r²SCAN+D3(BJ) run on HfPtSe3Te in #156, under biaxial strain of +1.5% in the (0001) plane finished: strain along the (0001) plane normal = -1.385 %
r2SCAN meta-GGA run on ordered Sc0.25Al0.75N in #156, under biaxial strain of -3% in the (0001) plane finished: strain along the (0001) plane normal = 2.002 %
r2SCAN meta-GGA run on CuSc2O in R3m, -1.5% biaxial strain in the (0001) plane finished: strain along the (0001) plane normal = 1.115 %
r²SCAN+D3(BJ) run on BSe in R-3m, -1% biaxial strain in the (0001) plane finished: strain along the (0001) plane normal = 0.347 %
r2SCAN meta-GGA run on Ta2WSiC4 in P3m1, +0.8% biaxial strain in the (0001) plane finished: strain along the (0001) plane normal = -0.674 %
r²SCAN+rVV10 run on GeSe2 in #186, under biaxial strain of -4.5% in the (0001) plane finished: strain along the (0001) plane normal = 3.099 %
r²SCAN+D3(BJ) run on ScI3 in #148, under biaxial strain of +1.5% in the (0001) plane finished: strain along the (0001) plane normal = -0.524 %
r²SCAN+D3(BJ) run on ZnAl2SnO6 in #164, under biaxial strain of +0.8% in the (0001) plane finished: strain along the (0001) plane normal = -1.163 %